DFT results

formula  method  remark  thermochemical threshold energy at 0 K [eV]
the gas-phase dissociative ionization e⁻ + InH(OMe)2 → InH(OMe) + OCH3⁺ (rearranged) + 2 e⁻  ωB97M-V//ωB97X-D3(BJ)  not checked against measurements  10.27